Computed values

crystal & case & functional & remark & result \\
\hline
added nitrogen atom in amorphous Ti$_{35}$Si$_{22}$N$_{43}$ & in one cell, at the highest saddle of the easiest endless path, with nearby atoms Si 1.71, Ti 1.92, Ti 2.15 Å away, without zero-point energy & DFT-r2SCAN & not checked against measurements; exchange with the host's own atoms wasn't searched, and may be easier; for H in metallic glasses such barriers are mostly above the measured ones; a learned potential made the glass & activation energy for permeation per atom relative to N$_{2}$ gas 1.23 eV \\
an extra S atom in amorphous Ti35Si22N43 & mean over cells, without zero-point energy & DFT-r2SCAN & not checked against measurements; the glass itself settled at a saddle, which makes this unsure; for H in metallic glasses such barriers are mostly above the measured ones; a learned potential made the glass & per-atom permeation barrier with respect to gaseous triplet S$_{2}$ 1.33 eV \\
added chlorine atom in amorphous TiSi & in one cell, at the highest saddle of the easiest endless path, with nearby atoms Ti 2.18, Ti 2.24, Ti 2.35 Å away, without zero-point energy & PBEsol on rescaled r2SCAN geometries & not checked against measurements; one hop may have a higher saddle; for H in metallic glasses such barriers are mostly above the measured ones; a learned potential made the glass & activation energy for permeation per atom relative to Cl$_{2}$ gas 2.36 eV \\
an extra Ar atom in amorphous TiSi & in one cell, at the highest saddle of the easiest endless path, with nearby atoms Ti 2.28, Ti 2.30, Ti 2.79 Å away, without zero-point energy & PBEsol on rescaled r2SCAN geometries & not checked against measurements; for H in metallic glasses such barriers are mostly above the measured ones; a learned potential made the glass & Q$_{perm}$ per atom, from Ar gas 6.99 eV \\
added hydrogen atom in amorphous Ta$_{75}$Si$_{25}$ & in one cell, at the highest saddle of the easiest endless path, with nearby atoms Ta 1.84, Ta 1.86, Ta 1.86 Å away, without zero-point energy & DFT-r2SCAN & this method missed its lab check on diffusion barriers; for H in metallic glasses such barriers are mostly above the measured ones; a learned potential made the glass & activation energy for permeation per atom relative to H$_{2}$ gas 0.13 eV; activation energy for diffusion 0.63 eV \\
added nitrogen atom in amorphous Ir$_{45}$Ta$_{55}$ & mean over cells, without zero-point energy & RPBE on rescaled r2SCAN geometries & not checked against measurements; for H in metallic glasses such barriers are mostly above the measured ones; a learned potential made the glass & activation energy for permeation per atom relative to N$_{2}$ gas 0.77 eV; activation energy for diffusion 2.76 eV \\
an extra N atom in amorphous Ti35Al15N50 & in one cell, at the highest saddle of the easiest endless path, with nearby atoms Al 1.87, Ti 1.87, Ti 2.30, Ti 2.36 Å away, without zero-point energy & DFT-r2SCAN & not checked against measurements; an unconverged hop may be higher; exchange with the host's own atoms wasn't searched, and may be easier; for H in metallic glasses such barriers are mostly above the measured ones; a learned potential made the glass & activation energy for permeation per atom relative to N$_{2}$ gas 1.64 eV; activation energy for diffusion 3.62 eV \\
added nitrogen atom in amorphous W$_{2}$C & in one cell, at the highest saddle of the easiest endless path, with nearby atoms C 1.84, W 2.05, W 2.07, W 2.11, W 2.13, W 2.59 Å away, without zero-point energy & RPBE on rescaled r2SCAN geometries & not checked against measurements; for H in metallic glasses such barriers are mostly above the measured ones; a learned potential made the glass & activation energy for permeation per atom relative to N$_{2}$ gas 1.83 eV; activation energy for diffusion 2.56 eV \\
added nitrogen atom in amorphous Ru$_{72}$B$_{28}$ & in one cell, at the highest saddle of the easiest endless path, with nearby atoms B 1.57, Ru 2.01, Ru 2.01, Ru 2.02, Ru 2.04, Ru 2.49 Å away, without zero-point energy & DFT-r2SCAN & not checked against measurements; an unconverged hop may be higher; for H in metallic glasses such barriers are mostly above the measured ones; a learned potential made the glass & activation energy for permeation per atom relative to N$_{2}$ gas 1.86 eV \\
added oxygen atom in amorphous Ti$_{38}$B$_{25}$N$_{37}$ & mean over cells, without zero-point energy & RPBE on rescaled r2SCAN geometries & not checked against measurements; a cell of the glass isn't fully settled; the settled glass's own saddles weren't calculated, which makes the barrier unsure; for H in metallic glasses such barriers are mostly above the measured ones; a learned potential made the glass & per-atom permeation barrier with respect to gaseous triplet O$_{2}$ -0.85 eV \\
added carbon atom in amorphous Ru$_{70}$Ta$_{30}$ & in one cell, at the highest saddle of the easiest endless path, with nearby atoms Ru 1.98, Ru 1.98, Ru 2.04, Ru 2.09, Ta 2.21, Ta 2.55 Å away, without zero-point energy & PBEsol on rescaled r2SCAN geometries & not checked against measurements; for H in metallic glasses such barriers are mostly above the measured ones; a learned potential made the glass & activation energy of permeation per atom, from diamond 0.84 eV; activation energy for diffusion 1.30 eV \\
an extra He atom in amorphous Ta4N5 & in one cell, at the highest saddle of the easiest endless path, with nearby atoms N 1.88, N 1.88, N 1.90, Ta 1.98, Ta 2.44, Ta 2.48 Å away, without zero-point energy & DFT-r2SCAN & not checked against measurements; for H in metallic glasses such barriers are mostly above the measured ones; a learned potential made the glass & Q$_{perm}$ per atom, from He gas 3.54 eV; activation energy for diffusion 2.90 eV \\